crystal & symmetry & system & theory & remark & result \\
\hline
single Pt atom adsorbed on the Ta(110) surface at a biaxial tensile strain of 3% & - & - & r2SCAN+rVV10 & the program warned about an electronic state & nearest-neighbor Ta distance at the saddle point of the minimum-barrier hop 2.48 Å; saddle-point height over the outermost atom of the clean surface, lowest-energy hopping path 1.89 Å; q_Bader at the saddle point of the easiest hop -1.04 e; magnitude of the adatom's Hirshfeld magnetic moment (spin only) at the easiest hop's transition state 0.00 μ_B \\
bare (0001) β-Si3N4 & - & N atom (in C6H18N3Si; bonded to 2 C and Si, and to Si of the surface; N-C 1.49 Å, N-Si 2.09 Å, N-surface Si 1.80 Å) of reacted SiH(NMe2)3 (split into C6H18N3Si (on N and Si) and H (on N)), adsorbed at a surface density of 0.67 × 10¹⁴ per cm² & r2SCAN on r2SCAN+rVV10 geometries & the surface is metastable, as it has a lower form; other products may be lower & N Bader charge (ground state) -1.58 e; Bader charge of N with the core hole (hole charge included) -1.37 e; ΔN_Bader of the adsorbate (core-hole state minus ground state, overestimates charge transfer) 0.22 \\
hydrogen-terminated silicon (110) with one Si-H bond per top-layer atom & - & etch step (*Si)SiF3 + F2(g) → *SiF + SiF4(g) (F2 breaking the last Si-Si back bond; once the site has reacted with 2 HF), simulation box with 1.25 nm² in-plane area & r2SCAN+rVV10 & its k-points omit Γ, so the gap may be too wide; may include the relief of strain in an etched pit & highest occupied energy level of the slab relative to vacuum after the reaction step and removal of any gaseous product -5.40 eV; lowest unoccupied energy level of the slab relative to vacuum after the reaction step and removal of any gaseous product -3.31 eV \\
(100)-oriented β-ZrF4 surface & - & reaction Zr* + 4 F* + 3 CH3COOH(g) → Zr vacancy + ZrF(CH3COO)3(g) + 3 HF(g) at a top Zr atom (originally bonded to 6 F), periodic surface cell, 1.54 nm² in area & rev-vdW-DF2//r2SCAN+rVV10 & r2SCAN+rVV10 missed its lab check on which materials etch & ΔE_rxn per atom removed (overall reaction) 2.99 eV \\
Al2O3/4H-SiC(0001) & - & Si atom (bonded to 4 C at 1.87 to 1.94 Å; 3.0 Å from the defect's centre; 3.4 Å into the 4H-SiC from the interface at the Si face (0001) of 4H-SiC) at interstitial H (charge +1; 4.6 Å into the 4H-SiC from the interface at the Si face (0001) of 4H-SiC) in a stack & HSE06 ΔSCF & atoms' shifts narrowly missed their lab check; one small model of the interface; the frozen core made Si's shifts 12% too large in test molecules & Si 2p core-level shift relative to the mean binding energy inside defect-free 4H-SiC 0.93 eV \\
the aqueous cleavage of the Si-O bond of Si(OH)2F-OSi(OH)3 (a cluster model of SiO2) by water & - & 6 further explicit waters, in pure water, associative path & B3LYP-D4/C-PCM & this method missed its lab check & Gibbs energy change at 25 °C on going from the structure at the foot of the ωB97M-V barrier to the one at its top 60.1 kJ mol⁻¹ \\
interstitial O near the interface of orthorhombic Hf0.5Zr0.5O2(100) on amorphous SiO2 & - & 3.0 Å into the orthorhombic Hf0.5Zr0.5O2 from interface 2, bonded to 1 Hf + 2 Zr at charge +1, bonded to 1 Hf + 2 Zr at charge -2 & HISS & one site in one model; includes a wider rearrangement of the stack; the defect moves or rebonds away from this site; its depth differs with its charge; the same calculation in HSE06 missed its lab check & (+1/0) charge transition level above the VBM of orthorhombic Hf0.5Zr0.5O2 1.87 eV \\
tetragonal (P42/nmc) HfO2 with Ba on 6.25% of the cation sites and compensating vacancies on 3.12% of the O sites & - & clamped to the polar phase's (111) plane at 0% biaxial strain, in its own lowest orientation, one quasi-random Hf30Ba2O62 cell & DFT-PBEsol & the same calculation in r2SCAN+rVV10 missed its lab check; the tetragonal cell is distorted, and is tetragonal only on average & relative energy with respect to the ferroelectric Pca2_1 film 1.6 meV per formula unit \\
amorphous In-Ga-Zn-O (In:Ga:Zn = 2:1:3) & - & Zn atom (bonded to 5 O at 1.88 to 2.32 Å), defect-free quenched configuration #6 & LAK on r2SCAN geometries & such values missed their lab check; a learned potential made the glass & ⁶⁷Zn quadrupolar coupling constant C_Q -31.8 MHz \\
amorphous gallium zinc oxide with an atomic Ga:Zn ratio of 1:2 & - & Zn atom (bonded to 4 O; 3.67 Å from the defect) at an O vacancy holding one H (charge -1; as H on metal; the missing O was bonded to 1 Ga and 3 Zn; nearest metals Ga at 1.7 Å, Zn at 1.9 Å, Zn at 2.1 Å, Zn at 2.3 Å and Ga at 3.5 Å) & HSE06 on r2SCAN geometries & such values missed their lab check; a learned potential made the glass; metals trap two of the electrons, and in HSE06 such forms are almost never as stable as charge +1 & ⁶⁷Zn quadrupolar coupling constant C_Q -6.8 MHz \\
monoclinic HfO2 & P21/c & Ti on Hf's site next to interstitial N, net spin 1 μB at charge +2 and 0 μB at charge +1 & HISS & this method missed its lab check & transition level ε(+/2+) measured from the VBM 2.54 eV; transition level ε(+/2+) measured down from the CBM 4.03 eV \\
rocksalt MgO & - & H_i–Ti_Mg center, charge 0, spin 1/2, about Cs symmetry, nucleus: Mg with 1 H at 1.84 Å and 6 O at 2.09 to 2.26 Å, 2.87 Å from the atom with the most spin, mean of 2 alike & PBEsol on HSE06 geometries & - & e²qQ/h for ²⁵Mg -2.72 MHz; Voronoi spin population of the atom 0.006 electrons \\